DFT results

Within r2SCAN, CsAc(CO3)2 (C2/c) is found to have a shear modulus of 18.5 GPa, a Young's modulus E of 49.0 GPa, a Poisson ratio of 0.32, a density of 4.76 g cm⁻³, a bulk modulus −V(∂P/∂V) of 40.9 GPa and a universal anisotropic index of 4.6. PaCo2SiC (No. 63) was studied in r2SCAN, where its zz component of the Co electric-field-gradient tensor in its principal axis system equals -1.28 ×10²¹ V/m², its cobalt electric field gradient (EFG) asymmetry parameter equals 0.62, its magnitude of C_Q(Co) equals 13.0 MHz, its highest Co NQR frequency equals 2.67 MHz, its zz component of the Si electric-field-gradient tensor in its principal axis system equals 1.49 ×10²¹ V/m² and its silicon electric field gradient (EFG) asymmetry parameter equals 0.53. Within r2SCAN+U, ZnMo2O4 (No. 2) is found to have a bulk elastic modulus of 154 GPa. CaMn2As2 (No. 164) was studied in HSE06, where its theoretical energy gap equals 1.0 eV. Hf3Ti4Bi2 (No. 12) was studied in r2SCAN, where its atomic volume equals 21 Å³ per atom. Within r2SCAN+rVV10, C16H14N2OS (No. 4) is found to have a 44 component of the elastic stiffness tensor in Voigt notation of 4.0 GPa, a 55 component of the elastic stiffness tensor in Voigt notation of 2.6 GPa, a 66 component of the elastic stiffness tensor in Voigt notation of 6.9 GPa, a 15 component of the elastic stiffness tensor in Voigt notation of 0.3 GPa, a 25 component of the elastic stiffness tensor in Voigt notation of 0.8 GPa and a 35 component of the elastic stiffness tensor in Voigt notation of -1.3 GPa. Sc2TiAlN (P4/mmm) was studied in r2SCAN, where its ħω_p (intraband, unscreened) equals 3.08 eV, its lowest principal unscreened plasma frequency equals 2.97 eV, its first (lowest) plasmon energy equals 14.51 eV, its absorptance averaged over the solar spectrum in the opaque limit equals 52 %, its daylight transmittance of a 10 nm film equals 20 % and its spectral width of the hyperbolic regime equals 0.00 eV. Ta2Se (No. 12) was studied in r2SCAN, where its shear modulus equals 69.3 GPa, its Young's modulus E equals 179 GPa, its Poisson ratio equals 0.29, its density equals 13.2 g cm⁻³, its bulk modulus −V(∂P/∂V) equals 143 GPa and its universal anisotropic index equals 0.14. Within r2SCAN, Ni3RhSi4 (No. 6) is found to have an imaginary part of the interband dielectric function at 3 eV of 14 and an imaginary part of the interband dielectric function at 5 eV of 13. Ag3Mg2F7 (No. 139) was studied in r2SCAN, where its effective mass of conduction electrons within the a–b plane equals 0.51 m_e and its electron effective mass along [001] equals 0.49 m_e. SrZrPt2 (No. 123) was studied in r2SCAN, where its imaginary part of the interband dielectric function at 0.5 eV equals 25, its imaginary part of the interband dielectric function at 0.75 eV equals 38, its imaginary part of the interband dielectric function at 1 eV equals 45, its imaginary part of the interband dielectric function at 1.25 eV equals 19, its imaginary part of the interband dielectric function at 1.5 eV equals 14 and its imaginary part of the interband dielectric function at 2 eV equals 13. LiBa2GeH (No. 11) was studied in HSE06, where its theoretical energy gap equals 0.7 eV.